First-principles data

HSE06 run on TaIr₂Al₅ (I4/mmm) finished: elastic constant C33 = 276.3 GPa, elastic constant C44 = 105.7 GPa, Poisson's ratio (Hill average) = 0.236, longitudinal speed of sound in a polycrystal = 5.744 km/s, transverse speed of sound in a polycrystal = 3.376 km/s, elastic Debye temperature = 453.8 K
PBEsol run on Ru₂NiPdSi₂ (P4/mmm) finished: elastic constant C33 = 343.3 GPa, elastic constant C44 = 102.4 GPa, Poisson's ratio (Hill average) = 0.322, longitudinal speed of sound in a polycrystal = 6.106 km/s, transverse speed of sound in a polycrystal = 3.126 km/s, elastic Debye temperature = 448.2 K
LDA run on Ba₂PtHgN (P4/mmm) finished: elastic constant C33 = 262.9 GPa, elastic constant C44 = 24.00 GPa, Poisson's ratio (Hill average) = 0.321, longitudinal speed of sound in a polycrystal = 3.378 km/s, transverse speed of sound in a polycrystal = 1.734 km/s, elastic Debye temperature = 198.7 K
PBEsol run on Hf₂Co₂Au (P4/mbm) finished: elastic constant C33 = 217.2 GPa, elastic constant C44 = 81.39 GPa, Poisson's ratio (Hill average) = 0.340, longitudinal speed of sound in a polycrystal = 4.274 km/s, transverse speed of sound in a polycrystal = 2.103 km/s, elastic Debye temperature = 282.9 K
r²SCAN run on Ga₄B₃N₇ (R3m) finished: elastic constant C33 = 640.5 GPa, elastic constant C44 = 115.2 GPa, Poisson's ratio (Hill average) = 0.330, Vickers hardness (empirical estimate) = 13.87 GPa, longitudinal speed of sound in a polycrystal = 8.207 km/s, transverse speed of sound in a polycrystal = 4.130 km/s
PBEsol run on La₄Sn₃ (R3̄) finished: elastic constant C33 = 52.88 GPa, elastic constant C44 = 29.04 GPa, Poisson's ratio (Hill average) = 0.314, longitudinal speed of sound in a polycrystal = 3.288 km/s, transverse speed of sound in a polycrystal = 1.711 km/s, elastic Debye temperature = 179.9 K
PBEsol run on CaMgAuSi2 (I-4m2) finished: elastic constant C33 = 169.9 GPa, elastic constant C44 = 55.26 GPa, Poisson's ratio (Hill average) = 0.248, longitudinal speed of sound in a polycrystal = 5.114 km/s, transverse speed of sound in a polycrystal = 2.961 km/s, elastic Debye temperature = 366.4 K
PBEsol run on MoPd5Si4 (P4/mmm) finished: elastic constant C33 = 236.7 GPa, elastic constant C44 = 47.22 GPa, Poisson's ratio (Hill average) = 0.404, longitudinal speed of sound in a polycrystal = 5.313 km/s, transverse speed of sound in a polycrystal = 2.137 km/s, elastic Debye temperature = 299.5 K
r²SCAN+D3(BJ) run on TiPt₂Se₃Te₃ (P3m1), lattice parameters set to HfPt₂Se₃Te₃ values finished: elastic constant C33 = 21.13 GPa, elastic constant C44 = 17.54 GPa, Poisson's ratio (Hill average) = 0.211
HSE06 run on MgCdS2 (P-4m2), on the lattice of MgCdSe2 finished: elastic constant C33 = 48.77 GPa, elastic constant C44 = 27.43 GPa, Poisson's ratio (Hill average) = 0.224, longitudinal speed of sound in a polycrystal = 4.428 km/s, transverse speed of sound in a polycrystal = 2.641 km/s, elastic Debye temperature = 287.9 K
r²SCAN run on Co₂AuCuSn₄ (P3̄m1) finished: elastic constant C33 = 204.4 GPa, elastic constant C44 = 61.18 GPa, Poisson's ratio (Hill average) = 0.318, longitudinal speed of sound in a polycrystal = 4.279 km/s, transverse speed of sound in a polycrystal = 2.210 km/s, elastic Debye temperature = 279.0 K
PBEsol run on Ni₂PbGa₂ (P6₃/mmc), lattice parameters set to Pt₂PbGa₂ values finished: elastic constant C33 = 61.26 GPa, elastic constant C44 = 36.98 GPa, Poisson's ratio (Hill average) = 0.248, longitudinal speed of sound in a polycrystal = 2.969 km/s, transverse speed of sound in a polycrystal = 1.718 km/s, elastic Debye temperature = 212.2 K